Calculated properties

| compound | system | theory | remark | result |
|---|---|---|---|---|
| clean MgO(100) surface | recoil ejection of O from the surface, kick 50° from the outward normal at a random open azimuth to the O atom, which has 5 O-Mg bonds to the surface and is outermost, 1.41 nm² cell at 0 K | r2SCAN molecular dynamics | not checked against measurements | estimated final outward KE of ejected O following a recoil of 13.41 eV 0.14 eV; estimated final outward KE of ejected O following a recoil of 13.73 eV 0.36 eV; estimated final outward KE of ejected O following a recoil of 21.18 eV 4.46 eV |
| amorphous La2O3 | reaction La-O + NH3 → La-NH2 + H-O of one molecule with one La-O bond, at one 3.6 Å bond picked for a low transition state and for a low product, with the attacked La bonded to 6 O, and the leaving O to 4 La at angles of 75°, 89°, 133° and 148° to the bond | PBE0-D3(BJ) on r2SCAN+rVV10 geometries | the same calculation in r2SCAN+rVV10 missed its lab check on reaction energies; a learned potential made the glass; other bonds change too; the search is unsure in glasses with a metal; the molecule falls apart with no barrier; the attacked bond doesn't fully break; counted from a lower form of the glass | energy of reaction from the separated gas molecule and glass, negative when energetically favored -1.09 eV |
| clean Co(0001) | reaction WF6 → WF5* + F* (dissociative adsorption), 0.84 nm² cell | transition-state theory on rev-vdW-DF2//r2SCAN+rVV10 | r2SCAN+rVV10 missed its lab check on barriers; a higher saddle may lie on the way; the saddle covers only a later part of the step | log10(rate/s⁻¹) per free site from the gas at 1 Torr, 100 °C 1.9; log10(rate/s⁻¹) per free site from the gas at 1 Torr, 200 °C 1.6; log10(rate/s⁻¹) per free site from the gas at 1 Torr, 300 °C 1.5; log10(rate/s⁻¹) per free site from the gas at 1 Torr, 400 °C 1.4 |
| In-Ga-Zn oxide (amorphous, 3:2:1 metal atomic ratio) | O atom (bonded to 1 In, 2 Ga and 1 Zn at 1.89 to 2.13 Å), defect-free, quenched sample 8 | r2SCAN meta-GGA | such values missed their lab check; a learned potential made the glass | ¹⁷O QCC (C_Q) -2.71 MHz; EFG asymmetry parameter η 0.71 |